Computed values

LAK on r²SCAN geometries gives an O atom (bonded to 1 In, 1 Ga and 2 Zn at 1.90 to 2.18 Å) in a-InGaZnO₄ at a low density of 5.53 g/cm³ (undefected host, quenched structure no. 7) (remark: such values missed their lab check; a learned potential made the glass; the sign means little, as η is near 1) a ¹⁷O quadrupole coupling constant (C_Q) of -1.81 MHz.